First-principles data

At the GGA-PBEsol level, MnAl4 (space group Im-3m) shows a volume of 17.3 Å³ per atom. At the r²SCAN level, NbRuIrCu (space group Pmmm) shows a volume of 14.2 Å³ per atom. At the HSE level, Ti3IrCuIn3 (space group P-6) shows a volume of 17.6 Å³ per atom. According to PET-OMAD-S (machine-learned potential), PtAuAl2 (space group Fm-3m) has a volume of 15.1 Å³ per atom. At the PET-OMat-S (machine-learned potential) level, Pd2GaSi (space group P4/mmm) shows a volume of 14.8 Å³ per atom. According to HSE, Ba2O (space group P4/nmm) has a volume of 41.8 Å³ per atom. According to GGA-PBEsol, Sc5Al3N8 (space group Pmmm) has a volume of 10.2 Å³ per atom. At the rev-vdW-DF2 level, LaYInZn (space group F-43m) shows a volume of 26.9 Å³ per atom. According to PET-MAD-S 1.6 (machine-learned potential), Cs2FeCdC6N6 (space group Fm-3m) (at 8 GPa) has a volume of 17.1 Å³ per atom. According to GGA-PBEsol, LiLuS2 (space group R-3m) has a volume of 18.7 Å³ per atom. At the HSE level, SrCaLa2Pt8 (space group C2/m) shows a volume of 22.8 Å³ per atom. At the PET-MAD-S 1.6 (machine-learned potential) level, TaMoNb4W6 (space group I4/mmm) shows a volume of 16.8 Å³ per atom. According to GGA-PBEsol, Ga3AlAs4 (space group P-4m2) has a volume of 22.7 Å³ per atom. At the r²SCAN level, LiBaSrO6I (space group R3) (remark: doubtful) shows a volume of 13.1 Å³ per atom. At the r²SCAN level, Ti6AgSn (space group P-6m2) shows a volume of 17.4 Å³ per atom. According to r²SCAN, Cu2HgGeS2Te2 (space group Fmm2) (+0.8% biaxial strain in the (010) plane) has a volume of 24.4 Å³ per atom. At the GGA-PBEsol level, Mg2Zn2STe2Se (space group Pm) shows a volume of 26.2 Å³ per atom. At the rVV10 level, WMo2O8 (space group P-3m1) (-1.5% biaxial strain in the (0001) plane) shows a volume of 15.6 Å³ per atom. According to r²SCAN, Al2B3P4N (space group R3m) has a volume of 13.9 Å³ per atom. At the DFT-LDA level, FePt2Ni (space group P4/mmm) (-0.5% biaxial strain in the (001) plane) shows a volume of 12.8 Å³ per atom. According to PET-MAD-S 1.6 (machine-learned potential), RbCdIrI3BrCl2 (space group P1) has a volume of 35.9 Å³ per atom. At the rVV10 level, Al2Se5 (space group C2/m) (-2% uniaxial strain along [010]) shows a volume of 25.5 Å³ per atom. According to WC, KBaAs (space group P63/mmc) has a volume of 32.4 Å³ per atom. According to r2SCAN+D3(BJ), ScOCl (space group Pmmn) has a volume of 18.4 Å³ per atom. According to GFN1-xTB (tight binding), InGa3P2As2 (space group P3m1) (at 4 GPa) has a volume of 22.4 Å³ per atom. At the GGA-PBEsol level, KTiO3 (space group C2/m) shows a volume of 12.2 Å³ per atom. According to r²SCAN, CdAlSbSe (space group R3m) (-2% biaxial strain in the (0001) plane) has a volume of 28.2 Å³ per atom. At the vdW-DF-cx level, NiIr5 (space group P-6m2) shows a volume of 13.7 Å³ per atom. According to MACE-MPA-0 (machine-learned potential), Cs2AgBiBr6 double perovskite (at 4 GPa) has a volume of 33.3 Å³ per atom. According to HSE, Mg2VO4 (space group C2/m) has a volume of 11.3 Å³ per atom. According to r²SCAN, CdZn4Se4Te (space group R3m) (at 2 GPa) has a volume of 24.2 Å³ per atom. According to MS-B86bl, ilmenite-type ZnTiO3 (space group R-3) has a volume of 10.6 Å³ per atom.